{"formula": "amorphous In-Ga-Zn oxide (In:Ga:Zn = 1:4:1)", "case": "Ga atom (with a share of the trapped electrons; neighbours O at 1.91, 1.93 and 1.94 Å; nearest metal Ga at 2.52 Å; 1.52 Å from the defect) at an O vacancy (charge 0; the missing O was bonded to 2 Ga and 1 Zn; nearest metals Ga at 1.5 Å, Ga at 1.6 Å, Zn at 2.7 Å, Ga at 3.0 Å and Ga at 3.5 Å)", "xc": "r2SCAN meta-GGA", "remark": "not checked against measurements; a learned potential made the glass; with the core hole its sign may differ", "ΔEB(Ga 1s, initial state) with respect to the pristine-film Ga average [eV]": 0.38, "ΔEB(Ga 1s, initial state) with respect to the same site in the defect-free cell [eV]": 0.35}
{"formula": "amorphous Ga-Zn-O with Ga:Zn = 5:1", "case": "Ga atom (bonded to 4 O; 3.28 Å from the defect) at an O vacancy (charge +2; the missing O was bonded to 2 Ga and 1 Zn; nearest metals Ga at 2.1 Å, Ga at 2.5 Å, Zn at 2.6 Å, Ga at 2.9 Å and Ga at 3.3 Å)", "xc": "r2SCAN meta-GGA", "remark": "not checked against measurements; a learned potential made the glass; includes a lasting rearrangement of the glass; without the cell's charged background, about 0.2 eV higher per unit of positive charge; with the core hole its sign may differ", "ΔEB(Ga 1s, initial state) with respect to the pristine-film Ga average [eV]": 0.33, "ΔEB(Ga 1s, initial state) with respect to the same site in the defect-free cell [eV]": 0.08}
{"formula": "amorphous indium gallium zinc oxide with an atomic ratio of In:Ga:Zn = 1:2:1", "case": "Ga atom (bonded to 5 O; 3.95 Å from the defect) at interstitial H (charge -1; as H on metal; nearest metals Zn at 1.6 Å, Ga at 1.8 Å, Ga at 2.6 Å, Ga at 3.2 Å and In at 3.2 Å)", "xc": "r2SCAN meta-GGA", "remark": "not checked against measurements; a learned potential made the glass; usually not the lowest form at this charge; includes a lasting rearrangement of the glass; without the cell's charged background, about 0.2 eV higher per unit of positive charge; with the core hole its sign may differ", "ΔEB(Ga 1s, initial state) with respect to the pristine-film Ga average [eV]": -0.11, "ΔEB(Ga 1s, initial state) with respect to the same site in the defect-free cell [eV]": -0.13}
{"formula": "amorphous Ga-Zn oxide (Ga:Zn = 1:1)", "case": "Ga atom (bonded to 4 O; 3.56 Å from the defect) at an O vacancy (charge +2; the missing O was bonded to 2 Ga and 1 Zn; nearest metals Zn at 2.5 Å, Ga at 2.9 Å, Ga at 2.9 Å, Zn at 2.9 Å and Ga at 3.1 Å)", "xc": "r2SCAN meta-GGA", "remark": "not checked against measurements; a learned potential made the glass; includes a lasting rearrangement of the glass; without the cell's charged background, about 0.2 eV higher per unit of positive charge; with the core hole its sign may differ", "ΔEB(Ga 1s, initial state) with respect to the pristine-film Ga average [eV]": 0.69, "ΔEB(Ga 1s, initial state) with respect to the same site in the defect-free cell [eV]": 0.00}
{"formula": "amorphous In-Ga oxide (In:Ga = 2:1)", "case": "Ga atom (with a share of the trapped electrons; neighbours O at 1.88, 1.92 and 1.96 Å; nearest metal In at 2.77 Å; 1.6 Å from the defect) at an O vacancy (charge 0; the missing O was bonded to 2 In and 1 Ga; nearest metals Ga at 1.6 Å, In at 2.0 Å, In at 2.6 Å, In at 3.1 Å and In at 3.4 Å)", "xc": "r2SCAN meta-GGA", "remark": "not checked against measurements; a learned potential made the glass; with the core hole its sign may differ", "ΔEB(Ga 1s, initial state) with respect to the pristine-film Ga average [eV]": 0.15, "ΔEB(Ga 1s, initial state) with respect to the same site in the defect-free cell [eV]": 0.19}
{"formula": "amorphous In-Ga-O with In:Ga = 1:5", "case": "Ga atom (bonded to 4 O; 3.87 Å from the defect) at interstitial H (charge -1; as H on metal; nearest metals Ga at 1.6 Å, Ga at 1.9 Å, Ga at 2.6 Å, Ga at 2.9 Å and Ga at 3.0 Å)", "xc": "r2SCAN meta-GGA", "remark": "not checked against measurements; a learned potential made the glass; usually not the lowest form at this charge; without the cell's charged background, about 0.2 eV higher per unit of positive charge; with the core hole its sign may differ", "ΔEB(Ga 1s, initial state) with respect to the pristine-film Ga average [eV]": -0.13, "ΔEB(Ga 1s, initial state) with respect to the same site in the defect-free cell [eV]": -0.31}
{"formula": "amorphous Ga-Zn oxide (Ga:Zn = 1:2)", "case": "Ga atom (bonded to 3 O; to 4 O without the defect; 2.06 Å from the defect) at an O vacancy (charge 0; the missing O was bonded to 3 Ga and 1 Zn; nearest metals Ga at 1.6 Å, Ga at 1.7 Å, Ga at 2.1 Å, Zn at 2.4 Å and Ga at 3.1 Å)", "xc": "r2SCAN meta-GGA", "remark": "not checked against measurements; a learned potential made the glass; with the core hole its sign may differ", "ΔEB(Ga 1s, initial state) with respect to the pristine-film Ga average [eV]": 0.78, "ΔEB(Ga 1s, initial state) with respect to the same site in the defect-free cell [eV]": 0.55}
{"formula": "amorphous In-Ga oxide (In:Ga = 1:1)", "case": "Ga atom (bonded to 4 O; 3.91 Å from the defect) at interstitial H (charge -1; as a hydroxyl; nearest metals Ga at 2.4 Å, In at 2.5 Å, In at 2.6 Å, Ga at 2.6 Å and Ga at 2.8 Å)", "xc": "r2SCAN meta-GGA", "remark": "not checked against measurements; a learned potential made the glass; it may ionize in a larger cell; metals trap two of the electrons, and in HSE06 such forms are almost never as stable as charge +1; includes a lasting rearrangement of the glass; without the cell's charged background, about 0.2 eV higher per unit of positive charge; with the core hole its sign may differ", "ΔEB(Ga 1s, initial state) with respect to the pristine-film Ga average [eV]": -0.15, "ΔEB(Ga 1s, initial state) with respect to the same site in the defect-free cell [eV]": -0.03}
{"formula": "amorphous In-Ga-O with In:Ga = 1:2", "case": "Ga atom (bonded to 4 O; 2.69 Å from the defect) at interstitial H (charge -1; as H on metal; nearest metals Ga at 1.6 Å, In at 2.5 Å, Ga at 2.7 Å, Ga at 2.8 Å and In at 3.5 Å)", "xc": "r2SCAN meta-GGA", "remark": "not checked against measurements; a learned potential made the glass; usually not the lowest form at this charge; includes a lasting rearrangement of the glass; without the cell's charged background, about 0.2 eV higher per unit of positive charge; with the core hole its sign may differ", "ΔEB(Ga 1s, initial state) with respect to the pristine-film Ga average [eV]": -0.08, "ΔEB(Ga 1s, initial state) with respect to the same site in the defect-free cell [eV]": 0.21}
{"formula": "amorphous indium gallium zinc oxide with an atomic ratio of In:Ga:Zn = 1:1:4", "case": "Ga atom (bonded to 4 O; 3.27 Å from the defect) at interstitial H (charge +1; as a hydroxyl; nearest metals Zn at 2.3 Å, Ga at 2.4 Å, Zn at 2.5 Å, Ga at 2.6 Å and Zn at 3.1 Å)", "xc": "r2SCAN meta-GGA", "remark": "not checked against measurements; a learned potential made the glass; includes a lasting rearrangement of the glass; without the cell's charged background, about 0.2 eV higher per unit of positive charge; with the core hole its sign may differ", "ΔEB(Ga 1s, initial state) with respect to the pristine-film Ga average [eV]": 0.16, "ΔEB(Ga 1s, initial state) with respect to the same site in the defect-free cell [eV]": -0.02}
{"formula": "amorphous In-Ga-Zn oxide (In:Ga:Zn = 2:3:1)", "case": "Ga atom (bonded to 5 O; 3.21 Å from the defect) at an O vacancy holding one H (charge +1; as H on metal; the missing O was bonded to 1 In and 2 Ga; nearest metals Ga at 1.8 Å, In at 1.9 Å, Ga at 2.8 Å, Ga at 3.3 Å and Ga at 3.4 Å)", "xc": "r2SCAN meta-GGA", "remark": "not checked against measurements; a learned potential made the glass; without the cell's charged background, about 0.2 eV higher per unit of positive charge; with the core hole its sign may differ", "ΔEB(Ga 1s, initial state) with respect to the pristine-film Ga average [eV]": 0.45, "ΔEB(Ga 1s, initial state) with respect to the same site in the defect-free cell [eV]": 0.12}
{"formula": "amorphous Ga-Zn-O with Ga:Zn = 2:1", "case": "Ga atom (bonded to 4 O; to 5 O without the defect; 2.14 Å from the defect) at an O vacancy (charge +2; the missing O was bonded to 2 Ga and 2 Zn; nearest metals Ga at 2.1 Å, Ga at 2.3 Å, Zn at 2.4 Å, Zn at 2.7 Å and Ga at 3.6 Å)", "xc": "r2SCAN meta-GGA", "remark": "not checked against measurements; a learned potential made the glass; without the cell's charged background, about 0.2 eV higher per unit of positive charge; with the core hole its sign may differ", "ΔEB(Ga 1s, initial state) with respect to the pristine-film Ga average [eV]": 0.07, "ΔEB(Ga 1s, initial state) with respect to the same site in the defect-free cell [eV]": 0.47}
{"formula": "amorphous indium gallium zinc oxide with an atomic ratio of In:Ga:Zn = 1:3:2", "case": "Ga atom (bonded to 4 O; 3.55 Å from the defect) (the higher in shift of 2 such) at interstitial H (charge +1; as a hydroxyl; nearest metals Zn at 2.4 Å, In at 2.5 Å, Zn at 2.6 Å, Ga at 2.8 Å and Zn at 3.5 Å)", "xc": "r2SCAN meta-GGA", "remark": "not checked against measurements; a learned potential made the glass; without the cell's charged background, about 0.2 eV higher per unit of positive charge; with the core hole its sign may differ", "ΔEB(Ga 1s, initial state) with respect to the pristine-film Ga average [eV]": 0.01, "ΔEB(Ga 1s, initial state) with respect to the same site in the defect-free cell [eV]": 0.05}
{"formula": "amorphous Ga-Zn-O with Ga:Zn = 1:5", "case": "Ga atom (bonded to 4 O; 3.07 Å from the defect) at an O vacancy with one H 2.6 Å away (charge -1; as H on metal; the missing O was bonded to 1 Ga and 2 Zn; the metals nearest to the vacant site are Zn at 1.4 Å, Zn at 1.5 Å, Zn at 1.8 Å, Ga at 2.5 Å and Zn at 2.9 Å)", "xc": "r2SCAN meta-GGA", "remark": "not checked against measurements; a learned potential made the glass; it may ionize in a larger cell; metals trap two of the electrons, and in HSE06 such forms are almost never as stable as charge +1; without the cell's charged background, about 0.2 eV higher per unit of positive charge; with the core hole its sign may differ", "ΔEB(Ga 1s, initial state) with respect to the pristine-film Ga average [eV]": -0.07, "ΔEB(Ga 1s, initial state) with respect to the same site in the defect-free cell [eV]": -0.10}
{"formula": "amorphous Ga2O3 (a-Ga2O3)", "case": "Ga atom (bonded to 4 O; 2.29 Å from the defect) at interstitial H (charge +1; as a hydroxyl; nearest metals Ga at 2.3 Å, Ga at 2.4 Å, Ga at 2.4 Å, Ga at 2.5 Å and Ga at 2.9 Å)", "xc": "r2SCAN meta-GGA", "remark": "not checked against measurements; a learned potential made the glass; without the cell's charged background, about 0.2 eV higher per unit of positive charge; with the core hole its sign may differ", "ΔEB(Ga 1s, initial state) with respect to the pristine-film Ga average [eV]": 0.49, "ΔEB(Ga 1s, initial state) with respect to the same site in the defect-free cell [eV]": 0.33}
{"formula": "amorphous In-Ga-O with In:Ga = 3:1", "case": "Ga atom (bonded to 4 O; 3.72 Å from the defect) at an O vacancy holding one H (charge +1; as H on metal; the missing O was bonded to 3 In and 1 Ga; nearest metals Ga at 1.8 Å, In at 2.2 Å, In at 2.3 Å, In at 2.8 Å and Ga at 3.4 Å)", "xc": "r2SCAN meta-GGA", "remark": "not checked against measurements; a learned potential made the glass; without the cell's charged background, about 0.2 eV higher per unit of positive charge; with the core hole its sign may differ", "ΔEB(Ga 1s, initial state) with respect to the pristine-film Ga average [eV]": 0.29, "ΔEB(Ga 1s, initial state) with respect to the same site in the defect-free cell [eV]": 0.09}
{"formula": "amorphous indium gallium zinc oxide with an atomic ratio of In:Ga:Zn = 1:3:6", "case": "Ga atom (bonded to 4 O; 3.41 Å from the defect) at an O vacancy holding one H (charge -1; as H on metal; the missing O was bonded to 2 Ga and 1 Zn; nearest metals Ga at 1.7 Å, Zn at 1.9 Å, Ga at 2.5 Å, Zn at 3.2 Å and Ga at 3.3 Å)", "xc": "r2SCAN meta-GGA", "remark": "not checked against measurements; a learned potential made the glass; it may ionize in a larger cell; metals trap two of the electrons, and in HSE06 such forms are almost never as stable as charge +1; without the cell's charged background, about 0.2 eV higher per unit of positive charge; with the core hole its sign may differ", "ΔEB(Ga 1s, initial state) with respect to the pristine-film Ga average [eV]": -0.70, "ΔEB(Ga 1s, initial state) with respect to the same site in the defect-free cell [eV]": -0.17}
{"formula": "amorphous In-Ga-Zn oxide (In:Ga:Zn = 3:2:1)", "case": "Ga atom (neighbours O at 1.83, 1.84, 2.06 and 2.30 Å; H at 1.59 Å; nearest metal Zn at 3.00 Å; 1.59 Å from the defect) at an O vacancy holding one H (charge -1; as H on metal; the missing O was bonded to 2 In and 2 Ga; nearest metals Ga at 1.6 Å, In at 2.1 Å, Ga at 2.2 Å, In at 2.8 Å and Zn at 3.4 Å)", "xc": "r2SCAN meta-GGA", "remark": "not checked against measurements; a learned potential made the glass; it may ionize in a larger cell; metals trap two of the electrons, and in HSE06 such forms are almost never as stable as charge +1; without the cell's charged background, about 0.2 eV higher per unit of positive charge; with the core hole its sign may differ", "ΔEB(Ga 1s, initial state) with respect to the pristine-film Ga average [eV]": -0.13, "ΔEB(Ga 1s, initial state) with respect to the same site in the defect-free cell [eV]": -0.15}
{"formula": "amorphous In-Ga-Zn oxide (In:Ga:Zn = 1:1:2)", "case": "Ga atom (bonded to 4 O; 3.86 Å from the defect) at an O vacancy holding two H (charge +2; as one H on metal and a hydroxyl; the missing O was bonded to 2 In and 2 Zn; nearest metals Zn at 1.9 Å, In at 2.2 Å, In at 2.5 Å, Zn at 2.6 Å and Ga at 3.3 Å)", "xc": "r2SCAN meta-GGA", "remark": "not checked against measurements; a learned potential made the glass; without the cell's charged background, about 0.2 eV higher per unit of positive charge; with the core hole its sign may differ", "ΔEB(Ga 1s, initial state) with respect to the pristine-film Ga average [eV]": 0.07, "ΔEB(Ga 1s, initial state) with respect to the same site in the defect-free cell [eV]": 0.13}
{"formula": "amorphous phase of InGaZnO4 (270 K/ps quench)", "case": "Ga atom (bonded to 4 O; 3.90 Å from the defect) at an O vacancy (charge +2; the missing O was bonded to 1 In and 2 Ga; nearest metals Ga at 2.0 Å, In at 2.1 Å, In at 2.8 Å, Ga at 3.0 Å and Ga at 3.1 Å)", "xc": "r2SCAN meta-GGA", "remark": "not checked against measurements; a learned potential made the glass; without the cell's charged background, about 0.2 eV higher per unit of positive charge; with the core hole its sign may differ", "ΔEB(Ga 1s, initial state) with respect to the pristine-film Ga average [eV]": 0.60, "ΔEB(Ga 1s, initial state) with respect to the same site in the defect-free cell [eV]": -0.06}